DFT results

HSE06 hybrid DFT predicts that RaAu2I6 (I4/mmm) has a density of states within about 0.2 eV of the Fermi level of 0.295 states/eV per atom. r2SCAN meta-GGA gives Ga4Al2AsSb5 (P3m1) a lowest optical phonon at the zone centre (negative if imaginary) of 32.06 cm⁻¹. rVV10 predicts that BiSbS2F2 (Pmn2_1, no. 31) has a volume of 19.4 Å³ per atom. r2SCAN meta-GGA predicts that BiTa2K3O9 (P-3m1, no. 164) has an energy of formation of -2.36 eV per atom. PET-MAD-S 1.6+D3(BJ) (machine-learned potential) gives Zr3S5Se (Cm, no. 8) (in the Sn3S5Se lattice) (remark: without LO-TO splitting) a top optical phonon of 330 cm⁻¹. rSCAN predicts that NaCl-type sodium bromide (uniaxial strain ε = -1% along [110]) has a mean electron mass of 0.32 electron masses. r2SCAN+rVV10 gives Ni2Zr2Y (I4/mmm, no. 139) a volume of 19.8 Å³ per atom. BEEF-vdW predicts that NiAl (Cmmm, no. 65) has a density of states within about 0.4 eV of the Fermi level of 0.427 states/eV per atom. DFT (PBEsol) predicts that GaCoMn (I4mm, no. 107) has a net moment of 1.43 μB per atom. Stillinger-Weber (force field) gives CdZn2S2Se (I-4m2) (at 1 GPa) a volume of 22.3 Å³ per atom. HSE06 hybrid DFT gives GaCo2Y2 (Immm, no. 71) a density of states within about 0.4 eV of the Fermi level of 0.457 states/eV per atom. HSE06 hybrid DFT predicts that ZnCdMg6S8 (P4/mmm, no. 123) has a mean electron mass of 0.21 electron masses.